Compound & Case & Functional & Remark & C_Q(¹⁷O) [MHz] \\
\hline
amorphous InGaZnO4 & O atom (bonded to 2 In and 1 Ga at 1.84 to 2.17 Å), defect-free, quenched sample 4 & LAK on r2SCAN geometries & such values missed their lab check; a learned potential made the glass & 4.96 \\